First-principles data

1. In-Zn-O in the amorphous phase (In:Zn at. ratio 1:2), In atom (bonded to 5 O; 2.62 Å from the defect) at an O vacancy (charge +2; the missing O was bonded to 3 In and 2 Zn; nearest metals Zn at 2.2 Å, In at 2.4 Å, In at 2.4 Å, Zn at 2.4 Å and In at 2.6 Å): r2SCAN (remark: such values missed their lab check, which had only other elements; a learned potential made the glass) quadrupole coupling C_Q of ¹¹⁵In 214 MHz, field-gradient asymmetry η 0.74
2. amorphous In-Ga-Zn oxide (In:Ga:Zn = 3:1:1), In atom (bonded to 5 O; 3.51 Å from the defect) at an O vacancy holding one H (charge +1; as H on metal; the missing O was bonded to 1 In and 3 Zn; nearest metals Zn at 2.0 Å, Zn at 2.1 Å, Zn at 2.4 Å, In at 2.5 Å and In at 3.0 Å): HSE06 on r²SCAN geometries (remark: such values missed their lab check, which had only other elements; a learned potential made the glass; the sign means little, as η is near 1) quadrupole coupling C_Q of ¹¹⁵In 158 MHz